DFT results

Formula	System	Functional	Remark	Result
0.25 ML O(hcp)/Ru(0001)-(2×2)	surface Ru atom (bonded to 9 Ru, and to F of the adsorbate; 1.2 Å below the adsorbate-free surface's top heavy atom) beside reacted hexafluorobutadiene (split into F (on Ru) and C4F5 (on O and Ru)), surface concentration Γ = 0.99 nm⁻²	r2SCAN ΔSCF on r2SCAN+rVV10 geometries	its lab check passed, but had no case like this; other products may be lower	Fermi-referenced Ru 3d5/2 XPS binding energy calibrated to a single measured peak 279.70 eV; EB(Ru 3d5/2) − EB(substrate Ru 3d5/2) -0.29 eV; Ru 3d5/2 CLS in the initial-state approximation, relative to the substrate peak -0.25 eV; relaxation contribution to the Ru 3d5/2 chemical shift with respect to the substrate peak -0.04 eV
bare (110) face of RuAl	surface Ru atom (bonded to 6 Al and 4 Ru, and to N of the adsorbate; 0.2 Å above the adsorbate-free surface's top heavy atom) beside intact adsorbed MeNH2, surface concentration Γ = 1.00 nm⁻²	r2SCAN ΔSCF on r2SCAN+rVV10 geometries	its lab check passed, but had no case like this; its calibration, in a metal, may not carry over	Fermi-referenced Ru 3d5/2 XPS binding energy calibrated to a single measured peak 278.91 eV